Calculated properties

r2SCAN+SOC predicts that a (001) slab of Au₂Ni₄Si₇ [C2/m] (t_film = 14.9 Å) has an average DOS within approximately ±0.2 eV of the Fermi level of 0.351 states/eV per atom.